First-principles data

r2SCAN predicts that orthorhombic NbSn₂₂GdO₄₈ in Cmm2 has a G of 95 GPa and an E-modulus of 247 GPa.
r²SCAN+rVV10 gives PdSc2Te2 in I4/mmm a calculated electronic band gap of 0.00 eV.
r2SCAN gives Cu2Al2TeS3 in C2 a V/N of 20.3 Å³ per atom.
r²SCAN+rVV10 predicts that cubic Sn₂NaK₃Se in Fd-3m has a magnetic moment of 0.00 μ_B/atom.
HSE06+D3 predicts that monoclinic P₂Te₃ in P2₁/c has a V/N of 26.4 Å³ per atom.
r²SCAN+rVV10 gives the monoclinic CaHg₃Cd₃O₇HCl (001) surface in C2/m a semi-local DFT ionization potential (IP) of 8.50 eV and an electron affinity at the semilocal level of 7.58 eV.
r²SCAN+rVV10 gives tetragonal Hf₃TeSe in P4/mmm a formation energy from the elements of -0.89 eV atom⁻¹.
r2SCAN predicts that hexagonal Ta₅CN₄ in P6₃/mmc has a calculated density of 14.92 g cm⁻³, a decomposition energy (negative if stable) of 45 meV per atom, a cohesion energy of 7.83 eV atom⁻¹ and a total density of states (TDOS) at E_F of 0.18 per eV per atom.
HSE06 predicts that orthorhombic GaInAs₂ in Pmc2₁ has a calculated electronic band gap of 0.75 eV. Experiment gives Ga0.5In0.5As (alloy) a band gap of 0.8 eV (polycrystal, 100 K, direct, n = 5e16 to 2.5e18 cm-3, photoconductivity).
r²SCAN+rVV10 predicts that hexagonal AlGaAs₂ in P6₃mc has a V/N of 22.6 Å³ per atom.
HSE06 predicts that monoclinic NbAgKCsS₄ in C2/c has a calculated minimum direct band gap of 3.21 eV.
r2SCAN predicts that orthorhombic Mn₂₃B₂C₄ in Imm2 has a G of 91 GPa and an E-modulus of 215 GPa.